## Ta4WCr (P4/mmm)
r²SCAN results
volume: 16.6 Å³/atom